DFT results

Task: estimate the DFT-PBEsol result for IrLaPdY (F-43m, no. 216).
Answer: lowest ω_opt(Γ) (< 0 if imaginary) 56.09 cm⁻¹, electron-phonon coupling constant λ 0.596 and average distance an electron travels between collisions at room temperature 5.378 nm

Task: estimate the DFT-PBEsol result for AgCu2S4Si (I-42m, no. 121).
Answer: lowest ω_opt(Γ) (< 0 if imaginary) 57.14 cm⁻¹, e-ph resistivity at room temperature (I ∥ ab) 72.37 micro-ohm cm, phonon-limited electrical resistivity ρ_c at room temperature 93.94 micro-ohm cm, electron-phonon coupling constant λ 0.427 and average distance an electron travels between collisions at room temperature 3.143 nm

Task: estimate the DFT-r2SCAN result for B2CrMn (Amm2, no. 38).
Answer: lowest ω_opt(Γ) (< 0 if imaginary) 248.0 cm⁻¹

Task: estimate the PET-MAD-S 1.6+D3(BJ) (machine-learned potential) result for Ga2Se5 (I4/m, no. 87).
Answer: lowest ω_opt(Γ) (< 0 if imaginary) 74.37 cm⁻¹, average lattice thermal conductivity at room temperature 3.256 W/(m K), lattice thermal conductivity perpendicular to the c axis at room temperature 2.690 W/(m K), c-axis κ_lat at room temperature 4.388 W/(m K) and directionally averaged lattice thermal conductivity at room temperature without isotope scattering 3.307 W/(m K)